Simulation summary

Q: What does DFT-LDA give for a neutral Ga-on-Al antisite (next to 3 P and 1 Sb) in ordered Ga0.6Al0.4P0.4Sb0.6 in R3m, rhombohedral (30-atom cell)?
A: The electronic density of states near the Fermi level (within about 0.4 eV) is 0.046 states/eV per atom.

Q: What does HSE03 give for a Fe atom occupying a Pd lattice site in a sheet of PdGeS3 (1 in 4)?
A: The calculated highest occupied to lowest unoccupied eigenvalue gap is 1.120 eV.